Computed values

Formula; Symmetry; Case; Theory; Ionization potential [eV]
InBPSb(11-20) surface; P3m1; thickness t = 3.9 Å; DFT (PBEsol); 5.18
thortveitite (Sc2Si2O7); C2/m; (110) surface, 5.0 Å film; DFT-LDA; 7.29